Simulation summary

| Compound | Symmetry | System | Method | Remark | Result |
|---|---|---|---|---|---|
| δ′-SrSiO3 | - | H_O (site 3 of 6), 1 in every 24 substituted | DFT-PBEsol | - | total magnetic moment per cell 1 μ_B; highest spin magnetic moment among all atomic sites 0.095 μ_B |
| Fe5Si | P-3m1 | - | DFT (LDA) | - | calculated VBM–CBM gap 0.00 eV |
| Ba4Sr3MgSi4 | Pm | - | hybrid DFT (HSE06) | - | calculated VBM–CBM gap 0.47 eV |
| Mg2Ni3B | R-3m | Pt_Ni, 1 in every 12 substituted | DFT (LDA) | - | mean density of states in a window of roughly ±0.4 eV centred on E_F 0.460 states/eV per atom |
| Ta2Au | Fmmm | (100) surface, 9.1 Å film | rev-vdW-DF2 | doubtful: it includes the strain energy of another functional's geometry | surface energy per unit area 2.61 J m⁻² |
| Ti2Nb2NiCu3 | Pmm2 | - | DFT (r2SCAN) | - | volume per atom 14.4 Å³ per atom |
| NaBaNb2O6 | P4/mmm | - | PBEsol+DMFT | - | largest lasting magnetic moment of any d shell in the paramagnetic regime 0.126 μ_B; largest instantaneous d-shell moment m_inst 1.423 μ_B; ratio of the quasiparticle effective mass to the band mass 1.137 |
| CaH4SeO6 | C2/c | - | TASK | - | absorption edge at α = 10 μm⁻¹ 6.886 eV; spectral reflectance at 589 nm 4.825 %; 589 nm refractive index 1.563; imaginary refractive index (589 nm) 0.000; 193 nm refractive index 1.851; imaginary refractive index (193 nm) 0.047 |
| Zr3TaSi2 | Fmm2 | (110) surface, t_film = 9.0 Å | DFT-PBEsol | - | work function φ 3.65 eV |
| FeSO4 | Pnma | neutral Li interstitial, 48-atom cell | DFT-PBEsol | - | total magnetic moment per cell 31 μ_B; highest spin magnetic moment among all atomic sites 3.349 μ_B |
| Cr4Fe5 | I4/mmm | (110) surface, t_film = 11.8 Å | DFT (r2SCAN) | - | mean nearest-neighbour (NN) spacing 2.381 Å; vertical distance between the film's topmost and bottommost nuclei 10.05 Å; minimum interatomic distance 2.182 Å |
| TaMoSiC3 | P3m1 | Ge_C (next to 3 Mo and 1 Ta), 1 in every 12 substituted | DFT (LDA) | doubtful: the average over energy may be far from the value at the Fermi level itself, and can even change the other way | mean density of states in a window of roughly ±0.4 eV centred on E_F 0.338 states/eV per atom |